At the r²SCAN level, the (411) face of HfZr4Ge3 (I4/mcm) shows a surface energy of 1.9 J/m². At the r²SCAN+rVV10 level, the (101) surface of Cd2TiTe4 (I-4) (remark: may be polar) shows a surface energy of 0.4 J/m². According to r²SCAN, the (01-13) face of AlZrTe2 (P-3m1) (remark: perhaps lowered by a distortion) has a surface energy of 0.1 J/m². At the r²SCAN level, the (10-12) face of Mo2SiC (P6_3/mmc) shows a surface energy of 1.7 J/m². According to r²SCAN, the (103) face of NaNi2Ge2 (I-42m) (spin polarization neglected) has a surface energy of 0.9 J/m². According to r²SCAN+rVV10, the (02-21) face of Ge28Sb3 (R3m) has a surface energy of 1.1 J/m². According to r²SCAN, the (10-1) face of β′-MoO3 (P2_1/c) has a surface energy of 0.6 J/m². According to r²SCAN+rVV10, the (2-1-13) face of Cd4TeS7 (R3) has a surface energy of 0.6 J/m². At the r²SCAN level, the (131) surface of CaPrGe3 (Cmcm) shows a surface energy of 0.6 J/m². According to r²SCAN+rVV10, the (100) surface of RbPaO3 (Pm-3m) (another cut) (remark: may be polar) has a surface energy of 1.5 J/m². At the r²SCAN+rVV10 level, the (100) face of LiSr4BiTe3 (Pnma) shows a surface energy of 0.6 J/m². According to r²SCAN+rVV10, the (001) face of KLiSc2Te4 (Cmcm) has a surface energy of 0.4 J/m².